formula & symmetry & system & functional & remark & formation enthalpy [eV/atom] \\
\hline
Ni₂InSb & P2₁ & - & PBE & - & -0.02 \\
Sn4PbGe3 & Pm & - & r2SCAN+rVV10 & doubtful: it includes the strain energy of another functional's geometry & 0.09 \\
Fe₅Ni₃ & Cmmm & - & SevenNet-l3i5 (machine-learned potential) & - & -0.04 \\
BeAu₄S₆ & R3̄m & - & LDA & - & -0.10 \\
CdSnN2 & R3m & - & PBE & doubtful: it includes the strain energy of another functional's geometry & 0.42 \\
CaSnZr₂O₆ & Pmm2 & - & PBE & - & -2.81 \\
BaEuHf₂O₆ & P4/mmm & - & PBEsol & - & -3.44 \\
Pb₃GeSe₄ & - & sheet & PBE & - & -0.23 \\
LiBGeO₄ & I4̄ & - & LDA & doubtful: it includes the strain energy of another functional's geometry & -2.38 \\
Sr₂ZrHfO₆ & P4/mmm & - & MACE-MPA-0 (machine-learned potential) & - & -3.44 \\
Sr₂SnNbO₆ & P4/mmm & - & SevenNet-0 (machine-learned potential) & - & -2.50 \\
Si₂CGe & P3m1 & - & LAK & - & 0.41 \\
filled skutterudite LaOs₄P₁₂ & Im3̄ & - & PET-MAD-S 1.6 (machine-learned potential) & - & -0.70 \\
Pb₃Cd₂S₄Se & R3m & - & PBEsol & - & -0.57 \\
Sc₂SnSiO₇ & Cm & - & MACE-MPA-0+D3(BJ) (machine-learned potential) & - & -2.99 \\
PbPTe3 & P21/c & - & PET-OMat-S (machine-learned potential) & - & -0.12 \\
SrPbHf₂O₆ & P4/nbm & - & PBEsol & - & -3.08 \\
TaReS₂Te₂ & P6̄m2 & - & r2SCAN+D3(BJ) & doubtful: it includes the strain energy of another functional's geometry & -0.30 \\
In4Al2N3As3 & P3m1 & - & SevenNet-l3i5 (machine-learned potential) & - & -0.02 \\
Hf₄Cr₂BN & P3̄m1 & - & r²SCAN & doubtful: it includes the strain energy of another functional's geometry & -0.37 \\
MnNiP & Pnma & - & PBE & - & -0.58 \\
V4CN3 & Pm-3m & - & RPBE & - & -0.74 \\
Ge3C & P21/m & - & optB86b-vdW & doubtful: it includes the strain energy of another functional's geometry & 0.83 \\
In3GaN4 & Cc & - & SevenNet-0 (machine-learned potential) & - & -0.06 \\